Cs2Tl2Te2Se (space group C2/m) by r2SCAN+rVV10 → solar-weighted absorptance of an optically thick sample 65 %, visible light transmission (VLT) through a 10 nm film 68 %, hyperbolic bandwidth 0.70 eV, mean interband ε″ (800–2500 nm) 11